{"formula": "amorphous In56Sn38Ge6 oxide", "xc": "r²SCAN with HSE06's shift", "remark": "a learned potential made the glass", "calculated Tauc-plot optical bandgap [eV]": 2.20, "index of refraction (n) for 633 nm light": 2.086}
{"formula": "amorphous Sb11Ge5Te84", "xc": "r²SCAN+D3", "remark": "a learned potential made the glass", "formation energy E_f [eV atom⁻¹]": 0.0699}